Simulation summary

We ran LC-ωPBE-D3(BJ)/SMD//B3LYP-D4 on HF$_{2}$⁻ attack on a GeH$_{2}$(SiH$_{3}$)-SiH$_{3}$ cluster representing SiGe with Ge–Si bond rupture in aqueous medium (6 further explicit waters, etchant at 1 mol/L, direct path with no adduct) (remark: this method missed its lab check) and found that its Gibbs free energy of association of the separated reactants into the reactant complex at 25 °C is 27.0 kJ/mol, its Gibbs energy of the transition state relative to the separated reactants (Si-F forms, Ge-F forms, Ge-Si breaks and H transfer, 25 °C) is 171.1 kJ/mol and its G(product complex) − G(separated reactants) at 25 °C is 28.8 kJ/mol.
We ran ωB97M-V/SMD//B3LYP-D4 on the aqueous oxidation of the Si-H bond of SiH-H on an edge of a ten-atom cage cut from silicon and capped with H, as on a (100) face (a cluster model of silicon) by ClO⁻ (3 further explicit waters, etchant at 1 mol/L, multistep oxidation) (remark: this method missed its lab check) and found that its Gibbs free energy of association of the separated reactants into the reactant complex at 25 °C is 35.2 kJ/mol, its free energy of the adduct intermediate relative to the isolated reactants at 25 °C is 46.1 kJ/mol, its Gibbs energy of TS II relative to the separated reactants, H–O bond formation, Si–H bond cleavage and O–Cl bond cleavage, 25 °C is 94.5 kJ/mol and its G(product complex) − G(separated reactants) at 25 °C is -364.8 kJ/mol.